First-principles data

Si0.59375Ge0.375Sn0.03125/SiGe (Ge fraction 0.5) interface, pseudomorphic on Si0.5Ge0.5(001) by HSE06 + spin-orbit coupling → conduction band discontinuity ΔEc (positive if higher in Si0.5Ge0.5) 0.055 eV, valence band discontinuity ΔEv (positive if higher in Si0.59375Ge0.375Sn0.03125) -0.011 eV, calculated bandgap of Si0.59375Ge0.375Sn0.03125 0.924 eV, calculated bandgap of Si0.5Ge0.5 0.968 eV
Ba0.5Sr0.5Zr0.25Ge0.75O3/NaTaO3 on Ba0.5Sr0.5Zr0.25Ge0.75O3(001) by a dielectric-dependent hybrid + spin-orbit coupling (remark: this method failed a lab check: barrier for electrons) → conduction band discontinuity ΔEc (positive if higher in NaTaO3) -0.271 eV
Mg0.125Cd0.25Zn0.625O/ZnO interface, pseudomorphic on ZnO(0001) by HSE06 + spin-orbit coupling → conduction band discontinuity ΔEc (positive if higher in ZnO) 0.390 eV, calculated bandgap of Mg0.125Cd0.25Zn0.625O 2.053 eV, calculated bandgap of ZnO 2.472 eV
KNbO3/Ba0.5Ca0.5ZrO3 interface, pseudomorphic on Ba0.5Ca0.5ZrO3(001) by a dielectric-dependent hybrid + spin-orbit coupling (remark: this method failed a lab check: barrier for electrons) → conduction band discontinuity ΔEc (positive if higher in Ba0.5Ca0.5ZrO3) 2.138 eV
PbTiO3/KNbO3 interface, pseudomorphic on PbTiO3(001) by a dielectric-dependent hybrid + spin-orbit coupling (remark: this method failed a lab check: barrier for electrons) → conduction band discontinuity ΔEc (positive if higher in KNbO3) -0.535 eV
β-(Al0.375Ga0.625)2O3/β-(Al0.25Ga0.75)2O3 interface, pseudomorphic on β-(Al0.375Ga0.625)2O3(−201) by a dielectric-dependent hybrid + spin-orbit coupling → conduction band discontinuity ΔEc (positive if higher in β-(Al0.25Ga0.75)2O3) -0.247 eV, calculated bandgap of β-(Al0.375Ga0.625)2O3 5.946 eV, calculated bandgap of β-(Al0.25Ga0.75)2O3 5.610 eV
InAlP (In fraction 0.625)/AlPSb (Sb fraction 0.375) interface, pseudomorphic on GaAs(001) by HSE06 + spin-orbit coupling → conduction band discontinuity ΔEc (positive if higher in AlP0.625Sb0.375) -0.242 eV, valence band discontinuity ΔEv (positive if higher in In0.625Al0.375P) -0.645 eV, calculated bandgap of In0.625Al0.375P 2.185 eV, calculated bandgap of AlP0.625Sb0.375 1.298 eV
La0.5Bi0.5Al0.75Sc0.25O3/KTa0.5Nb0.5O3 interface, pseudomorphic on SrTiO3(001) by a dielectric-dependent hybrid + spin-orbit coupling (remark: this method failed a lab check: barrier for electrons) → conduction band discontinuity ΔEc (positive if higher in KTa0.5Nb0.5O3) -1.410 eV
GaAsP (P fraction 0.0625)/AlGaAs (Al fraction 0.1875) interface, pseudomorphic on GaAs(001) by HSE06 + spin-orbit coupling → conduction band discontinuity ΔEc (positive if higher in Al0.1875Ga0.8125As) 0.099 eV, valence band discontinuity ΔEv (positive if higher in GaAs0.9375P0.0625) 0.081 eV, calculated bandgap of GaAs0.9375P0.0625 1.354 eV, calculated bandgap of Al0.1875Ga0.8125As 1.534 eV
InP/InGaAs (In fraction 0.75) interface, pseudomorphic on InP0.875Sb0.125(001) by HSE06 + spin-orbit coupling → conduction band discontinuity ΔEc (positive if higher in In0.75Ga0.25As) -0.442 eV, valence band discontinuity ΔEv (positive if higher in InP) -0.372 eV, calculated bandgap of InP 1.240 eV, calculated bandgap of In0.75Ga0.25As 0.426 eV
InAlP (In fraction 0.3125)/Al0.6875Ga0.3125As0.6875P0.3125 interface, pseudomorphic on GaAs(001) by HSE06 + spin-orbit coupling → conduction band discontinuity ΔEc (positive if higher in Al0.6875Ga0.3125As0.6875P0.3125) 0.147 eV, valence band discontinuity ΔEv (positive if higher in In0.3125Al0.6875P) -0.332 eV, calculated bandgap of In0.3125Al0.6875P 2.087 eV, calculated bandgap of Al0.6875Ga0.3125As0.6875P0.3125 1.901 eV
GaSb/In0.1875Ga0.8125P0.25Sb0.75 interface, pseudomorphic on GaSb(001) by HSE06 + spin-orbit coupling → conduction band discontinuity ΔEc (positive if higher in In0.1875Ga0.8125P0.25Sb0.75) -0.252 eV, valence band discontinuity ΔEv (positive if higher in GaSb) 0.082 eV, calculated bandgap of GaSb 0.589 eV, calculated bandgap of In0.1875Ga0.8125P0.25Sb0.75 0.419 eV